[DFT-PBE] TiWO4 [#65]: volume per atom = 11.1 A^3/atom
[DFT (LDA)] platinum diselenide, free-standing 2D crystal, two layers, parallel, Se over a deeper Se: valence band maximum below the vacuum level = 5.02 eV
[DFT-PBEsol] CrFe [P4/mmm], 3 + 3 superlattice: crystal density = 8.180 g/cc, ⟨d_NN⟩ = 2.420 angstrom, unit-cell edge length a = 2.813 angstrom, c-axis lattice parameter = 8.301 angstrom, average nearest-neighbor distance around Cr (CN = 8) = 2.421 angstrom, average nearest-neighbor distance around Fe (CN = 8) = 2.425 angstrom
[PBE0@PBE] Bi2Se2Te, sheet, two layers, parallel, Se over Bi: calculated band-gap energy = 1.88 eV
[DFT-PBE] HgTlPt2Mg2Si2 [#156], 1 + 1 superlattice: E_form = -0.34 eV/atom
[DFT-PBEsol] PdNiGeSi [Pm]: average nearest-neighbor distance around Pd (CN = 10) = 2.651 angstrom
[PBE+D3(BJ)] Ga2SeS, free-standing 2D crystal, two layers, parallel, S over a hollow (remark: doubtful): valence band maximum below the vacuum level = 5.44 eV
[MACE-MPA-0 (machine-learned potential)] AgTaS2 [#186]: volume per atom = 19.2 A^3/atom
[MACE-MPA-0 (machine-learned potential)] Ni2GeAl [#123] (remark: doubtful: it relaxed to a cell whose proportions differ from the given one's by over 8%): G_VRH = 38.66 GPa, Hill Young's modulus E_H = 107.1 GPa, elastic constant C11 = 217.1 GPa, elastic constant C12 = 101.7 GPa, elastic constant C13 = 145.5 GPa, elastic constant C33 = 181.5 GPa
[DFT (LDA)] gallium(II) selenide, free-standing 2D crystal: EA = 4.14 eV
[DFT-PBE] Cd3SSeTe [#8]: volume per atom = 30.5 A^3/atom
[DFT-r2SCAN] bcc iron: magnetic moment = 2.68 μ_B/atom; vs expt.: saturation moment per atom 2.2 μB (bcc)